According to DFT-r2SCAN, monoclinic Al1 Hf1 Li3 O5 in #8 has a theoretical lowest direct bandgap of 5.90 eV.
According to DFT-HSE06, LiCuI2 in I-42d has a theoretical lowest direct bandgap of 3.72 eV.
Experiment gives Li3N (P6/mmm) a density of 1.28 g/cm³. At the DFT-HSE06 level, β-lithium nitride in #194 shows a theoretical lowest direct bandgap of 3.34 eV, a ρ$_{calc}$ of 1.74 g/cm^3 and an energy above the convex hull of competing phases of -261 meV per atom.
At the DFT-HSE06 level, orthorhombic Ca1 O5 Ti2 in #62 shows a theoretical lowest direct bandgap of 4.58 eV, a ρ$_{calc}$ of 3.75 g/cm^3 and an energy above the convex hull of competing phases of 36 meV per atom.
According to DFT-HSE06, triclinic Bi1 Cs1 O5 S1 in #2 has a theoretical lowest direct bandgap of 5.33 eV and a theoretical E$_g$ (with SOC) of 4.65 eV.
According to DFT-HSE06, Lu2SeS2 in Immm has a theoretical lowest direct bandgap of 3.22 eV and a theoretical E$_g$ (with SOC) of 2.51 eV.
According to DFT-HSE06, CaMgPI in P-3m1 has a theoretical lowest direct bandgap of 3.35 eV and a ρ$_{calc}$ of 3.11 g/cm^3.
According to DFT-r2SCAN, trigonal Mn1 O6 Te1 Zn1 in #149 has a theoretical lowest direct bandgap of 2.63 eV and a theoretical E$_g$ (with SOC) of 2.53 eV.
At the DFT-HSE06 level, monoclinic ordered RuSe$_{1.5}$S$_{0.5}$ in #4 shows a theoretical lowest direct bandgap of 1.44 eV and a theoretical E$_g$ (with SOC) of 1.24 eV.
At the DFT-HSE06 level, rhombohedral Al1 C4 N1 Si4 in #160 shows a theoretical lowest direct bandgap of 4.20 eV.
According to DFT-HSE06, orthorhombic ordered Cd$_{0.5}$Zn$_{0.5}$O in #26 has a theoretical lowest direct bandgap of 1.59 eV, a theoretical E$_g$ (with SOC) of 1.58 eV, a ρ$_{calc}$ of 6.24 g/cm^3 and an energy above the convex hull of competing phases of 23 meV per atom.
At the DFT-HSE06 level, tetragonal Ge1 In2 N4 Zn1 in #82 shows a theoretical lowest direct bandgap of 1.51 eV and a theoretical E$_g$ (with SOC) of 1.51 eV.
According to r2SCAN+rVV10, monoclinic S24 Sc4 Zr9 in #8 has a theoretical lowest direct bandgap of 1.39 eV.
Measurements on GeTe (R3m) find an optical gap of 0.8 eV (crystalline, approximate absorption edge, probably Burstein-shifted above the true gap). According to DFT-HSE06, rhombohedral germanium monotelluride has a theoretical lowest direct bandgap of 0.95 eV and a theoretical E$_g$ (with SOC) of 0.68 eV.
Experimentally, MgTe (zincblende, F-43m) has a band gap of 3.4 eV (direct, low temperature). At the DFT-HSE06 level, hexagonal magnesium telluride in #194 shows a theoretical lowest direct bandgap of 2.17 eV and a theoretical E$_g$ (with SOC) of 1.28 eV.
According to r2SCAN+rVV10, tetragonal Cd1 Hg1 Mg2 Se4 in #121 has a theoretical lowest direct bandgap of 1.49 eV.
When HfSiO4 (amorphous) is measured, the band gap is 6.0 eV. At the DFT-HSE06 level, orthorhombic hafnium orthosilicate in #63 shows a theoretical lowest direct bandgap of 5.30 eV and a theoretical E$_g$ (with SOC) of 4.94 eV.
According to DFT-HSE06, MgAl2O4 spinel in Fd-3m has a theoretical lowest direct bandgap of 7.19 eV.
At the DFT-HSE06 level, HgB4Se4 in P-3m1 shows a theoretical lowest direct bandgap of 1.36 eV and a theoretical E$_g$ (with SOC) of 0.65 eV.
At the DFT-HSE06 level, cubic As1 I3 Sr3 in #214 shows a theoretical lowest direct bandgap of 2.63 eV.
At the DFT-HSE06 level, orthorhombic Cu1 K2 Sb1 in #63 shows a theoretical lowest direct bandgap of 1.98 eV, a theoretical E$_g$ (with SOC) of 1.74 eV, a ρ$_{calc}$ of 3.30 g/cm^3 and an energy above the convex hull of competing phases of -34 meV per atom.
At the DFT-HSE06 level, triclinic Al5 Bi1 Hg1 Mg2 Te9 in #1 shows a theoretical lowest direct bandgap of 2.36 eV and a theoretical E$_g$ (with SOC) of 2.03 eV.
According to DFT-HSE06, Zn(OH)2 in P212121 has a theoretical lowest direct bandgap of 4.99 eV.
According to DFT-HSE06, BaCa2(AsO4)2 in R-3 has a theoretical lowest direct bandgap of 6.15 eV, a theoretical E$_g$ (with SOC) of 6.01 eV, a ρ$_{calc}$ of 4.64 g/cm^3 and an energy above the convex hull of competing phases of 29 meV per atom.